Simulation summary

Formula & Space group & System & Method & Result \\
\hline
ZrN & P63/mmc & +1.5% biaxial strain in the (10-10) plane & PET-OMat-S (machine-learned potential) & energy difference ΔE with respect to the unstrained lattice 7.854 meV per atom; mean in-plane normal stress in the tension-positive convention 6.849 GPa \\
SiGe$_{2}$N$_{4}$ & P2$_{1}$/m, no. 11 & +3% (010) biaxial strain, out-of-plane dimension fixed & PBEsol & energy difference ΔE with respect to the unstrained lattice 30.50 meV per atom; mean in-plane normal stress in the tension-positive convention 13.35 GPa \\
NaH & Fm-3m & -2.4% uniaxial strain along [001] & PBEsol & energy difference ΔE with respect to the unstrained lattice 1.207 meV per atom; uniaxial tensile stress (negative in compression) -1.138 GPa \\
Cd$_{5}$Se$_{2}$Te$_{3}$ & I-4m2, no. 119 & +1.2% shear deformation between [110] and [001] & PBEsol & energy difference ΔE with respect to the unstrained lattice 0.284 meV per atom; shear stress 0.241 GPa \\
Pb$_{2}$Sn$_{2}$S$_{3}$Se & R3m, no. 160 & +3.6% shear deformation between [0001] and [1-100] & PBE & energy difference ΔE with respect to the unstrained lattice 2.793 meV per atom; shear stress 1.009 GPa \\
ilmenite NiTiO3 & R-3 & +1.2% uniaxial strain along [1-100] & rigid-ion Morse (force field) & energy difference ΔE with respect to the unstrained lattice 1.191 meV per atom; uniaxial tensile stress (negative in compression) 3.074 GPa \\
Y2ScInN4 & Pmmm & +6.75% shear strain between [100] and [010] & PET-MAD-S 1.6 (machine-learned potential) & energy difference ΔE with respect to the unstrained lattice 24.21 meV per atom; shear stress 8.572 GPa \\
ScInO$_{3}$ & R3c, no. 161 & +1% (10-10) biaxial strain, out-of-plane dimension fixed & RPBE & energy difference ΔE with respect to the unstrained lattice 2.588 meV per atom; mean in-plane normal stress in the tension-positive convention 3.100 GPa \\